DFT results

Compound	Symmetry	Method	Result
Pr2GaAl2Ge	#25	r²SCAN	mean atomic volume 23 Å³ per atom
triclinic NbS3	-	G0W0@r2SCAN	Nv*K* (electrons, G_0W_0) 2.6; G₀W₀ conduction-band effective mass in the light-mass direction 0.36 m₀; maximum eigenvalue of the G0W0 electron effective mass tensor 3.84 m₀; assured Fermi surface complexity factor for electrons from G0W0 2.6; assured DOS mass md* for electrons from G₀W₀ 1.22 m₀